crystal; space group; case; theory; remark; ΔEf [eV]
CaZnIn; Pnma; point defect V(Ca)^0, vs. pure elements, 24 atoms/cell; optB88-vdW; doubtful: it includes the strain energy of another functional's geometry; 2.2
SrZn4Si3; P4/mmm; point defect V(Zn)^0, vs. pure elements, 32 atoms/cell; r²SCAN+SOC; doubtful: it includes the strain energy of another functional's geometry; 0.7
C15 ScIr2; Fd-3m; point defect V(Sc)^0, in the iridium-rich limit, using a cell of 24 atoms; SevenNet-0 (machine-learned potential); -; 1.8
Cr2GaSe4; Fd-3m; point defect Se(i)^0, vs. pure elements, 28 atoms/cell; HSE06; doubtful: it includes the strain energy of another functional's geometry; 2.8
YGaGe; P3m1; point defect V(Ge)^0, vs. pure elements, 24 atoms/cell; PET-OMat-S (machine-learned potential); -; 0.4
Sr2GeO4; I4/mmm; point defect H(i)^0, vs. pure elements, 35 atoms/cell; HSE06; doubtful: it includes the strain energy of another functional's geometry; 2.7
GaAlS3; -; neutral S vacancy (next to 3 Al and 1 Ga) in a sheet, 20-atom cell, from the pure elements; PBEsol; -; 2.6
Hf5ZrC6; P-3m1; point defect H(i)^0, vs. pure elements, 36 atoms/cell; HSE06; doubtful: it includes the strain energy of another functional's geometry; 0.5
Fe3Co4NiB4; Cmm2; neutral Fe-on-Co antisite (next to 4 B, 3 Co, 5 Fe and 3 Ni), 36-atom cell, from the pure elements; r²SCAN; -; -0.1
HfZrAsP; P-3m1; neutral P-on-As antisite, 32-atom cell, from the pure elements; PET-OMAD-S (machine-learned potential); -; -0.3
H4MnO2Br2; C2/m; neutral Mn interstitial, 36-atom cell, from the pure elements; HSE06; "not the ground state; doubtful: it includes the strain energy of another functional's geometry"; 1.2
LiSn2BiSe4; P2/m; point defect Bi(Sn)^0 (site 1 of 2), vs. pure elements, 32 atoms/cell; mBEEF; doubtful: it includes the strain energy of another functional's geometry; 0.5
AuCu4; C2/m; neutral Cu vacancy, 30-atom cell, Au-rich; r²SCAN; -; 0.9
Rh3NiAl4; P4/mmm; point defect Rh(Al)^0 (8-fold site), vs. pure elements, 32 atoms/cell; BEEF-vdW; -; 2.8
ordered Hf0.6Zr0.4S1.2Se0.8; P3m1; point defect V(Hf)^0 (next to 6 Se), vs. pure elements, 45 atoms/cell; r²SCAN+rVV10; doubtful: it includes the strain energy of another functional's geometry; 8.1
ordered AlP0.75As0.25; Amm2; point defect P(i)^0, vs. pure elements, 32 atoms/cell; HSE06; doubtful: it includes the strain energy of another functional's geometry; 3.8
ordered La2AsTe0.5S0.5; Imma; point defect V(La)^0 (next to 3 As, 1 S and 2 Te), vs. pure elements, 32 atoms/cell; PBEsol; -; 3.5
GeSi7C2; R3m; neutral Si vacancy (site 2 of 7), 30-atom cell, from the pure elements; PET-OMat-S (machine-learned potential); -; 1.6
Sc2TiZnN; P4/mmm; point defect Ti(Zn)^0, vs. pure elements, 30 atoms/cell; BLYP; doubtful: it includes the strain energy of another functional's geometry; 2.0
La2Pd4Zn3In; P-4m2; point defect La(Pd)^0 (site 1 of 3), vs. pure elements, 30 atoms/cell; vdW-DF; doubtful: it includes the strain energy of another functional's geometry; 2.8
InGa5P3Sb3; P1; point defect In(i)^0, vs. pure elements, 24 atoms/cell; mBEEF; doubtful: it includes the strain energy of another functional's geometry; 2.4
FeSb2O6; P42/mnm; point defect V(Fe)^0, vs. pure elements, 36 atoms/cell; HSE06; doubtful: it includes the strain energy of another functional's geometry; 4.2
Cs2BiF6; P-3m1; point defect V(F)^0, vs. pure elements, 27 atoms/cell; r²SCAN+D3(BJ)-ATM+SOC; doubtful: it includes the strain energy of another functional's geometry; 1.4
Sr2MgAu3Al4; P-4m2; point defect V(Au)^0 (4-fold site), vs. pure elements, 30 atoms/cell; BEEF-vdW; doubtful: it includes the strain energy of another functional's geometry; 2.6
Zr2Zn3Al3; Pmmm; point defect Zn(Zr)^0, vs. pure elements, 32 atoms/cell; BEEF-vdW; doubtful: it includes the strain energy of another functional's geometry; 2.9
RbAuS2O8; P-1; point defect V(O)^0 (site 1 of 4), vs. pure elements, 36 atoms/cell; SevenNet-0 (machine-learned potential); -; 1.6
Cs2TeCl4I2; I4/m; point defect Cl(I)^0, vs. pure elements, 36 atoms/cell; HSE06; doubtful: it includes the strain energy of another functional's geometry; -0.6
BaPd5Au7; C2; point defect V(Au)^0 (next to 7 Au, 1 Ba and 6 Pd), vs. pure elements, 26 atoms/cell; PBEsol; -; 1.2
LaRu2GeP; I4mm; point defect La(i)^0, vs. pure elements, 25 atoms/cell; rev-vdW-DF2; doubtful: it includes the strain energy of another functional's geometry; 7.0
Sc5BiSe4; Immm; point defect V(Sc)^0 (site 2 of 3), vs. pure elements, 30 atoms/cell; r²SCAN; -; 0.7
In5Sn2Bi4; P2/m; point defect V(In)^0 (site 3 of 3), vs. pure elements, 33 atoms/cell; MACE-MPA-0 (machine-learned potential); -; 0.2
CuSbSnS4; Imma; point defect H(i)^0, vs. pure elements, 28 atoms/cell; HSE06; doubtful: it includes the strain energy of another functional's geometry; 0.6